Computed values

Nb2C in P-3m1 | DFT (r2SCAN) | 300 K lattice-scattering resistivity in the basal plane: 24.73 μΩ-cm | phonon-induced electrical resistivity in the c direction at 300 K: 20.48 μΩ-cm | electron-phonon mass enhancement parameter λ: 0.209 | mean free path of electrons at 300 K: 12.80 nm [experiment: Nb2C (hcp, P63/mmc): resistivity 65 μΩ cm (298 K)]
V3HfCN3 in I4mm, on the lattice of Ti3HfCN3 | PBEsol+DMFT | calculated VBM–CBM gap: 0.0 eV
HgAlInSe4 in I-4 | GW (G0W0 from PBE) | calculated VBM–CBM gap: 1.8 eV
tantalum diboride in Pmmn, in the WB2 lattice | DFT (PBEsol) | near-Fermi-level density of states (DOS, window half-width ≈ 0.2 eV): 0.498 states/eV per atom
MgZnCdSnSe4 in I-4 | MACE-MPA-0 (machine-learned potential) | atomic volume: 30 Å^3/atom
B19 TiPd in Pmma, +2.4% biaxial strain in the (100) plane | BEEF-vdW (remark: without LO-TO splitting) | highest Γ-point phonon frequency: 226 1/cm
LaPd2In in R-3m | hybrid DFT (HSE06) | near-Fermi-level density of states (DOS, window half-width ≈ 0.2 eV): 0.438 states/eV per atom | mean magnitude of the group velocity on the Fermi surface: 6.680 10⁵ m/s | arithmetic mean of the Voigt and Reuss shear moduli: 31.12 GPa | Young's modulus (Voigt–Reuss–Hill average): 82.42 GPa | elastic stiffness constant C11: 140.4 GPa | elastic stiffness constant C12: 69.42 GPa
La3CoSn in Pm-3m, +1.6% biaxial strain in the (111) plane | DFT (PBEsol) | calculated VBM–CBM gap: 0.0 eV
Mg2Pd3As in R-3m | hybrid DFT (HSE06) | near-Fermi-level density of states (DOS, window half-width ≈ 0.2 eV): 0.337 states/eV per atom
Nb3Ru4Al in I4/mmm | HISS | atomic volume: 15 Å^3/atom
Hf3N4 in R-3m | mBEEF | energy relative to the I-43d phase: -33.39 meV/atom
Y4OS3 in Cmmm | DFT (PBEsol) | arithmetic mean of the Voigt and Reuss shear moduli: 58.69 GPa | Young's modulus (Voigt–Reuss–Hill average): 149.5 GPa | Poisson's ratio (Voigt–Reuss–Hill average): 0.273 | vL (polycrystal): 6.017 km s⁻¹ | transverse acoustic velocity vT in polycrystalline form: 3.360 km s⁻¹ | elastic Debye temperature θD: 419.8 K
CaB2TiO6 in R-3c, in the CaB2HfO6 lattice | HISS+SOC | calculated minimum direct energy gap: 5.747 eV
Sc2HfN in Immm | DFT (r2SCAN) (remark: without LO-TO splitting) | highest Γ-point phonon frequency: 503 1/cm
Cs2HgGeSe4 in I-42m, -1.2% uniaxial strain along [110] | DFT (r2SCAN) | average lateral strain: 0.413 %
InB3N2Sb2 in P-4m2 | MS0 | formation enthalpy: 0.6 eV atom⁻¹